Simulation summary

| Compound | Space group | Theory | Remark | Alloy formation enthalpy from the I4/mcm parent compounds Ni$_{2}$B and Ni$_{2}$C [meV/atom] |
|---|---|---|---|---|
| tetragonal Ni$_{4}$BC | I422, No. 97 | DFT-HSE06 | doubtful | 14.31 |